DFT results

| formula | symmetry | case | method | remark | result |
|---|---|---|---|---|---|
| 2H-WSe<sub>2</sub> | - | iridium on the tungsten site (Ir<sub>W</sub>) | r2SCAN+rVV10 | - | net atomic charge of Ir from Bader analysis, defect charge state +1 0.04 e; net atomic charge of Ir from Bader analysis, defect charge state 0 0.07 e; net atomic charge of Ir from Bader analysis, defect charge state -1 -0.03 e |
| Ir(111) slab with an adatom | - | added Ir atom (originally bonded to 3 Ir) carrying 2 Cl, periodic surface cell, 1.59 nm² in area | r2SCAN+rVV10 | a state may be metastable | Bader partial charge on the iridium atom 0.34 e; Q<sub>Bader</sub>(ligands, total) -0.77 e; Ir atom outward displacement 0.10 Å; minimum bond length of the Ir atom to the surface 2.49 Å; number of bonds anchoring the iridium atom to the surface that remain 3 |
| beta-Si<sub>3</sub>N<sub>4</sub> | P6<sub>3</sub>/m | iridium on the silicon site (Ir<sub>Si</sub>) | r²SCAN | - | net atomic charge of Ir from Bader analysis, defect charge state +2 1.57 e; net atomic charge of Ir from Bader analysis, defect charge state +1 1.46 e; net atomic charge of Ir from Bader analysis, defect charge state 0 1.26 e; net atomic charge of Ir from Bader analysis, defect charge state -3 -0.45 e; net atomic charge of Ir from Bader analysis, defect charge state -4 -0.72 e; net atomic charge of Ir from Bader analysis, defect charge state -5 -0.80 e |
| rutile TiO2 | P42/mnm | Ir on Ti's site | r²SCAN | this charge state isn't settled | net atomic charge of Ir from Bader analysis, defect charge state +3 2.46 e |
| ZrO2 | P42/nmc | Ir on Zr's site | r²SCAN | this charge state isn't settled | net atomic charge of Ir from Bader analysis, defect charge state +1 2.11 e |